Calculated properties

compound, space group, case, functional, average outward relaxation of the first-neighbor shell around the defect [Å], maximum change in position of a host atom [Å]
In8PAs3Sb4, Pm, "neutral As_In (site 8 of 8), 32-atom cell", r²SCAN, -0.036, 0.080
TiCrAgS4, P2/m, "neutral Cr_Ti, 28-atom cell", r²SCAN, -0.026, 0.069
La2Ir4Sn3Ge, P-4m2, "neutral Ir vacancy (site 3 of 3), 30-atom cell", r²SCAN, -0.087, 0.362
Sn2Ge3Si7, Cm, "neutral Si vacancy (site 2 of 7), 36-atom cell", r²SCAN, -0.413, 1.825
Fe3Co4Pt, I4/mmm, "neutral Co-on-Fe antisite (14-fold site), 32-atom cell", r²SCAN, -0.006, 0.013
Ba3Ti2O6, I4/mmm, "neutral Ti vacancy, 44-atom cell", r²SCAN, 0.281, 0.401
Zn2CdMgO4, P-42m, "neutral V_Zn, 32-atom cell", r²SCAN, 0.290, 0.332
Ni7HfAs2, I4/mmm, "neutral V_As, 50-atom cell", r²SCAN, -0.109, 0.120
Al4CuCo3, P4/mmm, "neutral V_Al (13-fold site), 32-atom cell", r²SCAN, -0.062, 0.165
ScIrBi, F-43m, "neutral Sc-on-Ir antisite, 24-atom cell", r²SCAN, 0.176, 0.316
MgZn4Se5, I-4, "neutral Se vacancy (next to 4 Zn), 30-atom cell", HSE06, -0.087, 0.748
AlZn4Pd3La2, P-4m2, "neutral La_Pd (8-fold site), 30-atom cell", r²SCAN, 0.203, 0.275